formula, case, functional, remark, partial charge of the attacked hafnium from Bader analysis [e], partial charge (Bader) on the leaving O [e], q_Bader(N of the molecule) [e], Bader charge of the transferred hydrogen [e]
glassy HfO2, "reaction Hf-O + NH3 → Hf-NH2 + H-O of one molecule with one Hf-O bond, at one 1.92 Å bond picked for a low transition state and for a low product, with the attacked Hf bonded to 7 O, and the leaving O to 2 Hf at an angle of 113° to the bond, in the product", r²SCAN+rVV10, a learned potential made the glass; other bonds change too; the attacked bond doesn't fully break, 2.63, -1.28, -1.43, 0.62